DFT results

According to DFT-r2SCAN, scandium oxyfluoride (ScOF) [Fddd] has a shear modulus of 75 GPa and a Young's modulus of 195 GPa. At the DFT-r2SCAN level, Rb2B9C2N7 [Amm2] shows a mean surface energy of the equilibrium shape of 0.67 J/m². According to r2SCAN ΔSCF with a full core hole, the oxygen-bridged silicon dimer terminated by NC– (left) and –H (right) at a strain of +2% has a N 1s shift of -0.93 eV and a Si 2p shift of the left atom of 1.46 eV. At the DFT-r2SCAN level, lanthanum monosilicide (LaSi) [Cmcm] shows an energy of formation of -0.81 eV/atom. Measurements on LaSi (Pnma) find a formation enthalpy of -130 kJ/mol (298 K). At the DFT-r2SCAN level, Rh3Be2 intermetallic [P4/mmm] (spin polarisation off) shows a volume of 11.2 Å³/atom. At the BEEF-vdW level, the copper zinc sulfide CuZnS2 [P-4m2] (compare: mixture) shows a formation energy in BEEF-vdW of -0.493 eV per atom, a spread of the formation energy over BEEF-vdW's ensemble of 0.099 eV per atom, a spread of the energy above the mixture of its competing phases of 11 meV per atom and a share of the ensemble in which it lies below the mixture of its competing phases of 1 %. According to DFT-r2SCAN, the strontium calcium titanium oxide Sr3CaTiO6 [R-3c] has a density of 4.73 g/cm³, an energy above competing phases of 26 meV/atom and a cohesive energy of 5.88 eV/atom. According to r2SCAN+rVV10, CdBrCl [P3m1] has a density of 4.73 g/cm³, an energy above competing phases of 7 meV/atom and a cohesive energy of 2.61 eV/atom. At the r2SCAN+rVV10 level, the potassium silver calcium chloride KAgCa2Cl6 [Cmcm] shows a volume of 26.5 Å³/atom. At the DFT-PBE level, B-decorated Ti Σ7(21-30) boundary (2 solute atoms) shows a boundary energy of -0.157 J/m², a work of separation of 3.46 J/m² and a segregation energy of -0.892 eV per solute. At the DFT-r2SCAN level, TiP-type zirconium monoarsenide shows a net moment of 0.00 μB/atom. According to DFT-r2SCAN, Br|Ge2|H at −2.2% strain with 15×10¹² electrons per cm² has a Stark shift of the gap of 26 meV. According to G0W0 from r2SCAN, PbHf3Si4O16 [P-4m2] has a computed band gap by G0W0 of 4.23 eV. According to DFT-r2SCAN, the sodium zinc aluminum fluoride NaZnAlF6 [Imma] has a density of 3.06 g/cm³, an energy above competing phases of 41 meV/atom and a cohesive energy of 4.50 eV/atom. According to r2SCAN+rVV10, the (20-21) surface of ThIr5 [P6/mmm] has a surface energy of 2.46 J/m2. At the VASP (r2SCAN) with the Fermi model level, Si (top layer: 28.5 nm, [P] = 3.1×10¹⁹ cm⁻³, substrate: [B] = 2×10¹⁷ cm⁻³, anneal: 0.028 s at 1250 °C) shows a sheet resistance of 825 Ω/sq and an active dopant at the surface of 3.05 10¹⁹ cm⁻³. At the DFT-r2SCAN level, the magnesium rhodium fluoride MgRhF6 [R-3] shows an energy of formation of -2.51 eV/atom. At the DFT-r2SCAN level, LaCeSiI [P3m1] (remark: the magnetic order is undecided) shows a largest atomic moment of 1.07 μB, a magnetisation of 0.00 T, a size of the spin polarisation at Fermi level of 0.0 % and a lead of parallel spins over the best other order of 0.0 meV per magnetic atom. According to DFT-HSE06, the neodymium yttrium titanium oxide Nd3YTi4O14 [R-3m] (remark: 4f levels left out) has a computed least direct gap of 4.48 eV. At the DFT-r2SCAN level, a (100) slab of actinium telluride AcTe [Fm-3m] shows a surface energy of 0.41 J/m2. At the DFT-r2SCAN level, ScNbO4 [C2/m] shows a net moment of 0.00 μB/atom. According to our DFT code (LDA), ⅓ CN + ⅓ H + ⅓ NH2 on diamond (111) at −2.5% strain (remark: counted from the hydrogen-terminated face) has an added surface stress of -0.737 N/m. According to our DFT code (PBEsol), HfO2: monoclinic HfO2 with 1 F, 3 O and 1 Si added, and 1 Hf removed, in charge state −1, structure 4cc782 has an energy from the start of 0.58 eV. According to DFT-PBE, Heusler LiIrGa2 has a density of 9.94 g/cm³, an energy above competing phases of -68 meV/atom, a cohesive energy of 4.03 eV/atom and a states at Fermi level of 0.41 per eV per atom.